rev-vdW-DF2 run on amorphous InGaZnO₄ with a surface OH density of 6.9 nm⁻², band of the symmetric C-H stretch of CH3 bonded to C (2 modes per cell) at the reacting site after the step O-AlMe(OiPr)* + H2O → O-Al(OH)(OiPr)* + CH4 (earlier: AlMe2(OiPr) monomer binds at O-H and loses Me as CH4), cell area 1.2 nm² (remark: not checked against measurements; one small patch, and a learned potential made the glass; the product may have lower forms) finished: absolute IR intensity A per cell (E-field perpendicular to the surface) = 5.4 km/mol
HSE06-D3(BJ)//r2SCAN+rVV10 run on hydroxylated monoclinic ZrO₂(1̄11) slab with 2.3 terminal OH, 2.3 bridging OH and 2.3 H₂O per nm² of surface, etch step *Zr + *OH + HF(g) + NH3(g) → *Zr-F + H2O(g) + NH3(g) (HF turning OH into H2O, with NH3 as the proton's relay), 1.33 nm² surface cell (remark: the saddle covers only a later part of the step) finished: theoretical HOMO–LUMO gap of the thin slab at the transition state, including surface states = 5.56 eV
harmonic transition-state theory on r2SCAN+rVV10//rev-vdW-DF2 run on reaction SiH2Cl2* → SiHCl2* + H* on Si-terminated MnP-type RhSi(011) (axes b < a < c) precovered with 4.4 CH2CHCH2 per nm², surface cell area 1.58 nm² (remark: the same calculation in rev-vdW-DF2 missed its lab check on clean surfaces' barriers; the layer rearranges into a higher form than its reference, and a lower one may exist; DFT didn't follow the whole path) finished: log₁₀ of the forward rate constant kf (s⁻¹) at 200 °C = -0.3, log₁₀ of the forward rate constant kf (s⁻¹) at 300 °C = 1.8, log₁₀ of the forward rate constant kf (s⁻¹) at 400 °C = 3.2, log10 of the reverse rate constant in s⁻¹ at 300 °C, per site at unit coverages = -2.8, log10 of the reactive uptake coefficient at 300 °C, excluding site blocking by the layer = -10.9
transition-state theory on HSE06-D3(BJ)//r2SCAN+rVV10 run on otherwise H-covered 3C-SiC(001)-2×1, reaction BH3(g) → BH2* + H* (dissociative adsorption) at the two atoms of one dimer (bare Si and bare Si), 1.52 nm² cell (remark: r2SCAN+rVV10 missed its lab check on barriers) finished: log10 of the rate coefficient in s⁻¹ for crossing the barrier out of the adsorbed state at 1100 °C = 12.0, log10 of the rate coefficient in s⁻¹ for crossing the barrier out of the adsorbed state at 1350 °C = 12.1, log10 of the rate coefficient in s⁻¹ for crossing the barrier out of the adsorbed state at 1600 °C = 12.2
r2SCAN meta-GGA run on amorphous In-Zn oxide (In:Zn = 5:1), O atom (bonded to 3 In and 1 Zn; 2.96 Å from the defect) at an O vacancy holding one H (charge +1; as H on metal; the missing O was bonded to 1 In and 2 Zn; nearest metals Zn at 1.8 Å, Zn at 1.9 Å, In at 2.0 Å, In at 3.2 Å and In at 3.7 Å) (remark: such values missed their lab check; a learned potential made the glass) finished: ¹⁷O NMR quadrupolar coupling parameter C_Q = 1.87 MHz, EFG asymmetry parameter η = 0.17
r2SCAN+rVV10//rev-vdW-DF2 run on AlI3 adsorbed on Al/Ni-terminated NiAl(110) precovered with 7.5 Cl per nm², 0.94 nm² cell (remark: the same calculation in rev-vdW-DF2 missed its lab check on clean surfaces; it may split as it lands) finished: chemisorption or physisorption energy (negative if bound) = -1.35 eV
rev-vdW-DF2 run on a bilayer of MoSiGeN4 (N-Ge-N-Mo-N-Si-N from the bottom) on MoSi2N4 in AbBcBbA BaAcAaB stacking, sites lettered from the bottom, anions in capitals, strained to a common lattice (remark: not checked against measurements) finished: absolute VBM position (referenced to the vacuum above) = -4.853 eV, E_CBM w.r.t. the vacuum above the top surface = -3.942 eV
r2SCAN + one-dimensional multiphonon theory with HSE06 coupling run on alpha-Al₂O₃, interstitial Ta (Taᵢ), total magnetic moment 2 μB for q = -1 and 1 μB for q = -2, metastable configuration at q = -2 (remark: one charge is never the lowest (negative U); the spin is unsure; other routes probably dominate; such values missed their lab check badly, and real capture can be far faster) finished: direct multiphonon electron capture cross-section at 300 K, charge state -1 = 2.4e-19 cm²
r2SCAN on HSE06 geometries run on wurtzite GaN (P6₃mc), As–Fe complex (As_N–Fe_Ga), charge -1, spin 2, about C1 symmetry, nucleus: Ga with 4 N at 1.94 to 1.95 Å, 4.64 Å from the atom with the most spin (remark: the isotropic part lacks core polarization; in a test radical the isotropic part was over 25% off the all-electron value) finished: isotropic hf interaction constant a of ⁶⁹Ga = 21.6 MHz, axial hyperfine coupling constant b of ⁶⁹Ga (with A∥ = a + 2b) = 1.09 MHz
r2SCAN meta-GGA run on polar orthorhombic (Pca21) Hf0.75Zr0.25O2 with Sc on 12.5% of the cation sites and compensating vacancies on 3.12% of the O sites, stress-free, one quasi-random Hf21Zr7Sc4O62 cell, uniform polarization reversal through the tetragonal structure (remark: the same calculation in r2SCAN+rVV10 missed its lab check; real films switch at far lower fields) finished: theoretical intrinsic coercivity from the steepest slope of the polarization-reversal path, forward = 6.9 MV/cm, backward-switching intrinsic Ec, from the steepest gradient of the energy–polarization path = 6.7 MV/cm
RPBE//rev-vdW-DF2 run on reaction CuI* + Al* → AlI* + Cu* on Al/Cu-terminated η2-CuAl(001) (axes b < c < a) finished: activation energy relative to the separately adsorbed reactants = 0.69 eV
r2SCAN meta-GGA run on amorphous Ga-Zn mixed oxide with a molar Ga-to-Zn ratio of 1:1, O atom (bonded to 2 Ga and 1 Zn; 2.68 Å from the defect) at interstitial H (charge -1; as a hydroxyl; nearest metals Zn at 2.4 Å, Ga at 2.4 Å, Zn at 2.4 Å, Zn at 2.6 Å and Ga at 3.2 Å) (remark: not checked against measurements; a learned potential made the glass; metals trap two of the electrons; includes a lasting rearrangement of the glass; without the cell's charged background, about 0.2 eV higher per unit of positive charge; with the core hole its sign may differ) finished: initial-state ΔBE(O 1s) vs. the O mean in the defect-free film = 0.02 eV, defect-induced initial-state shift in the O 1s binding energy of the same atom = -0.05 eV
PBEsol on r2SCAN geometries run on Ta₄N₅ (I4/m), Bi hopping between interstitial positions (remark: not checked against measurements; a lower path may be missing) finished: migration energy along [001] = 4.80 eV, Em (3D), upper bound = 5.19 eV, formation energy of the highest transition state for Bi migration, referenced to bulk Bi = 12.42 eV, diffusion barrier between interstitial sites, excluding paths that rest on a host atom's site = 4.86 eV
r2SCAN meta-GGA run on zinc-blende GaP (F-43m), Mg on Ga's site next to interstitial H, charge 0, Cs symmetry, local vibrational mode: the 4th highest of 6, mainly a stretch of P-Mg (remark: the cell may be too small) finished: Δω_harm (²⁴Mg → ²⁶Mg at the defect Mg) = -7.6 1/cm
RPBE//rev-vdW-DF2 run on splitting of surface-bound SiHCl₃ into adsorbed SiCl₃ and one hydrogen adatom on the silicon-terminated (112) face of tetragonal MoSi₂ precovered with 8.1 chlorine atoms per square nanometer, surface cell area 1.24 nm² (remark: the surface itself rearranges; the layer has a lower arrangement that the search missed; the layer rearranges into a higher form than its reference, and a lower one may exist; may include a further rebuilding of the surface; the reactant is unbound in this method, so this means little) finished: transition-state energy relative to the adsorbed reactant = 3.35 eV
r2SCAN+rVV10 on rev-vdW-DF2 geometries run on bare tetragonal SrTiO3(001), SrO-ended, ordered monolayer of the thiol C6H6S (R-SH → RS* + H*, R = phenyl, H* on a surface anion) (remark: this kind of calculation missed its lab check; at one density or more, protons moved, so the layer isn't quite the equation's product) finished: most favourable monolayer density in terms of energy per molecule (of 2.2, 3.3 and 4.95) = 2.20 molecules/nm²